Calculated properties

[r2SCAN] monoclinic Cu5O4F (space group C2/c, #15): calculated density = 6.03 g/cm^3, energy relative to competing phases = 69 meV per atom, cohesive energy (E_coh) = 4.00 eV per atom